When Hf1 Ru1 Si2 Zr1 (C2/m, No. 12) is calculated with DFT-r2SCAN, the average distance between Ru and its 4 nearest neighbours is 2.382 Å.